DFT results

According to PBEsol, Hf4TaNbC6 (C2/m) has a ΔE$_f$ of -0.91 eV per atom.
According to vdW-DF-cx, SbScO$_3$ (R3m) has a ΔE$_f$ of -2.52 eV per atom.
According to LDA, MgIn$_2$Se$_2$S$_2$ (P1) (remark: doubtful: it includes the strain energy of another functional's geometry) has a ΔE$_f$ of -0.78 eV per atom.
At the r2SCAN level, Ni$_2$CoIn$_3$ (Cmmm) shows a ΔE$_f$ of -0.09 eV per atom.
At the LDA level, Ga7AlN8 (R3m) (remark: doubtful: it includes the strain energy of another functional's geometry) shows a ΔE$_f$ of -1.09 eV per atom.
At the r2SCAN+rVV10 level, AuAgCl$_6$ (R-3) (remark: doubtful: it includes the strain energy of another functional's geometry) shows a ΔE$_f$ of -0.36 eV per atom.
At the N12 level, BaCd$_2$S$_3$ (Immm) shows a ΔE$_f$ of -0.87 eV per atom.
At the PET-OMAD-S (machine-learned potential) level, Pd$_6$HfSn (Fm-3m) shows a ΔE$_f$ of -0.70 eV per atom.
At the r2SCAN level, CaZn4Te5 (I-4m2) shows a ΔE$_f$ of -0.74 eV per atom.
According to LAK, BaRaSe$_2$ (P4/mmm) ((1,1) superlattice) has a ΔE$_f$ of -2.24 eV per atom.
According to revTPSS, Y$_2$RuSi (P4/mmm) has a ΔE$_f$ of -0.48 eV per atom.
At the r2SCAN+rVV10 level, LuZrTaO6 (P42nm) shows a ΔE$_f$ of -3.59 eV per atom.
At the PET-MAD-S 1.6 (machine-learned potential) level, SrRhGa$_6$ (P4/mmm) shows a ΔE$_f$ of -0.52 eV per atom.
According to r2SCAN, VInO$_2$ (R-3m) has a ΔE$_f$ of -1.99 eV per atom.
According to r2SCAN, LaYAg$_2$ (P4/mmm) has a ΔE$_f$ of -0.30 eV per atom.
According to LDA, full-Heusler TiRu$_2$Al has a ΔE$_f$ of -0.73 eV per atom.
According to rVV10, In2SSeTe (P21/m) has a ΔE$_f$ of -0.43 eV per atom.
According to PET-MAD-S 1.6 (machine-learned potential), Mo4ZnAlC2 (P-6m2) has a ΔE$_f$ of -0.08 eV per atom.
At the LAK level, MgNi$_2$Al (P4/mmm) (remark: doubtful: it includes the strain energy of another functional's geometry) shows a ΔE$_f$ of -0.34 eV per atom.
At the PET-MAD-S 1.6 (machine-learned potential) level, Sr$_2$Mg$_2$Zn$_2$Si$_3$Ge (C2) shows a ΔE$_f$ of -0.41 eV per atom.
According to HSE06, MnGe$_2$SeTe$_2$ (P3m1) (remark: not the ground state; doubtful: it includes the strain energy of another functional's geometry) has a ΔE$_f$ of -0.29 eV per atom.
According to PET-OMat-S (machine-learned potential), Mn$_3$CrAl$_2$B$_4$ (Cm) has a ΔE$_f$ of -0.49 eV per atom.
According to PBEsol, BaSrAg (I4mm) has a ΔE$_f$ of -0.16 eV per atom.
According to rVV10, LuTaS4 (C2/c) (remark: doubtful: it includes the strain energy of another functional's geometry) has a ΔE$_f$ of -1.44 eV per atom.
According to r2SCAN, ordered Mg$_{0.75}$Zn$_{0.25}$Au (P4/mmm) has a ΔE$_f$ of -0.52 eV per atom.
At the PET-MAD-S 1.6 (machine-learned potential) level, CdSiF$_6$ (R-3) shows a ΔE$_f$ of -3.10 eV per atom.
At the r2SCAN level, CuAlS2 (P3m1) shows a ΔE$_f$ of -0.85 eV per atom.
According to LAK, Hf$_2$NbV$_5$S$_{12}$ (P1) (remark: doubtful: it includes the strain energy of another functional's geometry) has a ΔE$_f$ of -1.15 eV per atom.
At the PET-MAD-S 1.6+D3(BJ) (machine-learned potential) level, In2GaSb3 (P3m1) shows a ΔE$_f$ of -0.19 eV per atom.
At the HSE06 level, V$_2$GaC (R3m) (remark: doubtful: it includes the strain energy of another functional's geometry) shows a ΔE$_f$ of -0.62 eV per atom.
According to MS-B86bl, YPtInAl$_4$ (P4/mmm) has a ΔE$_f$ of -0.62 eV per atom.
At the HSE06 level, LaSeO (Cmce) shows a ΔE$_f$ of -2.74 eV per atom.